r2SCAN+rVV10 run on a bilayer of MoSiGeN4 (N-Si-N-Mo-N-Ge-N from the bottom) on MoSi2N4 in AbBcBbA CbBaBbC stacking, sites lettered from the bottom, anions in capitals, strained to a common lattice (remark: not checked against measurements) finished: ΔE relative to AbBcBbA BaAcAaB stacking = 43.90 meV per unit cell, d_int (distance between the layers' facing atomic planes) = 3.125 Å, electrostatic potential jump from the vacuum below to the vacuum above = -581.7 mV, in-plane rigid-layer mode frequency = 9.3 cm^-1, layer-breathing mode (LBM) frequency for rigid layers = 30.0 cm^-1, bottom-to-top interlayer electron transfer Δn = 0.00 ×10¹² cm⁻²
r2SCAN+rVV10 run on bilayer of WSiGeN4 (N-Ge-N-W-N-Si-N from the bottom) on WSi2N4 midway between AbBcBbA BaAcAaB and AbBcBbA CbBaBbC stacking, stacking notation starts at the bottom, capitals mark anions, common in-plane lattice imposed on the layers (remark: not checked against measurements) finished: ΔE relative to AbBcBbA BaAcAaB stacking = 34.26 meV per unit cell, d_int (distance between the layers' facing atomic planes) = 3.017 Å, electrostatic potential jump from the vacuum below to the vacuum above = 558.5 mV
r2SCAN+rVV10 run on a bilayer of WSiGeN4 (N-Si-N-W-N-Ge-N from the bottom) on WSiGeN4 (N-Ge-N-W-N-Si-N from the bottom) in AbBcBbA AcCbCcA stacking, sites lettered from the bottom, anions in capitals (remark: not checked against measurements) finished: ΔE relative to AbBcBbA BaAcAaB stacking = 93.38 meV per unit cell, d_int (distance between the layers' facing atomic planes) = 3.522 Å
r2SCAN+rVV10 run on bilayer of MoSiGeN4 (N-Ge-N-Mo-N-Si-N from the bottom) on WSi2N4 with its upper layer shifted 5/6 of the cell's long diagonal from AbBcBbA AcCbCcA stacking, sites lettered from the bottom, anions in capitals, strained to a common lattice, AbBcBbA BaAcAaB is at 1/3 (remark: not checked against measurements) finished: ΔE relative to AbBcBbA BaAcAaB stacking = 62.88 meV per unit cell, d_int (distance between the layers' facing atomic planes) = 3.219 Å, electrostatic potential jump from the vacuum below to the vacuum above = 564.6 mV
r2SCAN+rVV10 run on an antiparallel bilayer of MoGe2N4 midway between AbBcBbA BaAcAaB and AbBcBbA CbBaBbC stacking, sites lettered from the bottom, anions in capitals (remark: not checked against measurements) finished: ΔE relative to AbBcBbA BaAcAaB stacking = 41.83 meV per unit cell, d_int (distance between the layers' facing atomic planes) = 2.950 Å